Simulation summary

PBE0-D3(BJ)//ωB97X-D3(BJ) run on gas-phase reaction WOF₄ + (CH₃)₃CNH₂ → WO((CH₃)₃CNH)F₃ + HF (remark: the same calculation in ωB97M-V missed its lab check on activation energies) finished: singlet TS enthalpy relative to isolated reactants (T = 298 K) = 20.2 kJ/mol
ωB97M-V/C-PCM//B3LYP-D4 run on aqueous cleavage of the P-O bond of PO(OH)2-OPO(OH)2 (a cluster model of phosphosilicate glass) by F⁻, 3 extra explicit H2O, [etchant] = 1 M, associative pathway (remark: this method missed its lab check) finished: Gibbs free energy of association of the separated reactants into the reactant complex at 25 °C = -60.0 kJ/mol
LAK on r²SCAN geometries run on a-In-Zn-O (cation ratio In:Zn = 2:1), O atom (bonded to 3 In; 3.90 Å from the defect) at an O vacancy holding two H (charge 0; as two H on metals; the missing O was bonded to 3 In and 1 Zn; nearest metals In at 2.0 Å, In at 2.1 Å, In at 2.4 Å, Zn at 2.7 Å and In at 3.3 Å) (remark: such values missed their lab check; a learned potential made the glass) finished: ¹⁷O C_Q = 3.29 MHz
RPBE on r²SCAN geometries run on tetragonal WSi₂ (I4/mmm, tetragonal), antimony diffusion via vacancies, substituting for Si, as a complex with a vacant Si site (remark: not checked against measurements; activation energies built on it missed their lab check) finished: migration energy in the (001) plane = 0.98 eV, upper bound on the 3D migration barrier = 1.77 eV, highest transition-state energy among the impurity hops, referenced to the ground-state impurity–vacancy complex = 0.85 eV
HSE06 run on monoclinic HfO2, Tc on Hf's site, charge 0, spin 3/2, about C1 symmetry, nucleus: O with 1 Tc at 1.93 Å and 2 Hf at 2.06 to 2.16 Å, 1.93 Å from the atom with the most spin finished: isotropic part of the ¹⁷O hyperfine tensor = -1.40 MHz, anisotropic part b of the ¹⁷O hyperfine interaction (A∥ = a_iso + 2b) = 3.65 MHz, C_Q(¹⁷O) = -3.39 MHz, EFG asymmetry parameter η = 0.39, atomic spin population (Voronoi partitioning) = 0.116 electrons, N_s↑ − N_s↓ in the atom's PAW sphere = 0.001 electrons
r²SCAN on HSE06 geometries run on alpha-Al₂O₃ (R3̄c, rhombohedral), defect pair of a gallium substitutional on aluminum and a native oxygen interstitial (Ga(Al)–Oᵢ), charge +1, spin 1/2, about C1 symmetry, nucleus: O with 1 O at 1.32 Å and 2 Al at 1.88 to 2.03 Å, 1.32 Å from the atom with the most spin (remark: in a test radical the isotropic part was over 25% off the all-electron value) finished: isotropic part of the ¹⁷O hyperfine tensor = -35.7 MHz, anisotropic part b of the ¹⁷O hyperfine interaction (A∥ = a_iso + 2b) = -49.5 MHz
harmonic transition-state theory on RPBE//rev-vdW-DF2 run on decomposition of chemisorbed or physisorbed SiH₂I to surface-bound SiH₂ and I on Si/Ti-terminated Ti₅Si₃(0001) (remark: the program warned about an electronic state; a lower path, on which other bonds change too, may exist; a much lower path may exist; no saddle was found on the path) finished: log10 of the forward rate constant in s⁻¹ at 200 °C = 2.8, log10 of the forward rate constant in s⁻¹ at 300 °C = 4.7, log10 of the forward rate constant in s⁻¹ at 400 °C = 6.1, common logarithm of the rate constant of the back reaction in s⁻¹ per site, at 300 °C and unit coverages = -2.6
PBE0-D3(BJ) on r²SCAN+rVV10 geometries run on glassy LaAlO₃, reaction Al-O + NH3 → Al-NH2 + H-O of one molecule with one Al-O bond, attack on Al in one AlO4 unit, breaking a representative 1.81 Å bond to O with 2 Al and 2 La neighbors at 94°, 97° and 158° to that bond (remark: the same calculation in r2SCAN+rVV10 missed its lab check on reaction energies; a learned potential made the glass; other bonds change too; the search is unsure in glasses with a metal; the attacked bond doesn't fully break; the search may have missed a lower form) finished: energy of reaction from the separated gas molecule and glass, negative when energetically favored = 1.78 eV
RPBE ΔSCF on r²SCAN+rVV10 geometries run on adsorbate-free Ru(0001), C atom (in C8H8O2Ru; bonded to H, 2 C and Ru; one of 4 alike) of reacted tricarbonyl(1,3-cyclohexadiene)ruthenium (split into C8H8O2Ru (on Ru) and CO (on Ru)), areal coverage of 0.99 per square nanometer (remark: not checked against measurements; other products may be lower; a charge-transfer final state, so the main line may lie higher) finished: core-level C 1s binding-energy shift (relative to C bonded to H, 2 C and Ru in gaseous Ru(chd)(CO)3, a mean over 4 such atoms, after adding the adsorbate-free surface's work function) = -1.53 eV
collision-limit rate theory on PBE0-D3(BJ)//ωB97X-D3(BJ) run on exchange reaction TiH₃Br(g) + SiH₄(g) → TiH₄(g) + SiH₃Br(g) (remark: not checked against measurements; no saddle was found, and the real rate may be far lower) finished: log10 k_∞ at 100 °C (upper limit, k_∞ in cm³ molecule⁻¹ s⁻¹) = -27.6, log10 k_∞ at 200 °C (upper limit, k_∞ in cm³ molecule⁻¹ s⁻¹) = -23.7, log10 k_∞ at 300 °C (upper limit, k_∞ in cm³ molecule⁻¹ s⁻¹) = -21.2, log10 k_∞ at 400 °C (upper limit, k_∞ in cm³ molecule⁻¹ s⁻¹) = -19.4
rev-vdW-DF2 run on Si₂H₆* → 2 SiH₃* over Ni–Si-terminated NiSi(111) bearing 8.6 CO per nm², lateral cell area: 1.16 nm² (remark: this method missed its lab check on clean surfaces' barriers; the surface itself rearranges; the saddle has no imaginary mode on a rigid slab; the layer rearranges into a higher form than its reference, and a lower one may exist; DFT didn't follow the whole path) finished: activation energy (E_a) relative to the adsorbed reactant state = 1.92 eV
r²SCAN+rVV10//rev-vdW-DF2 run on NH₃* → NH₂* + H* on Mo(110), 1.1 C6H5CH3 per nm² precoverage, lateral cell area: 1.75 nm² (remark: the same calculation in rev-vdW-DF2 missed its lab check on clean surfaces' barriers; any barrier to entering the layer is left out) finished: transition-state energy referenced to the vapor-phase reactant = -0.34 eV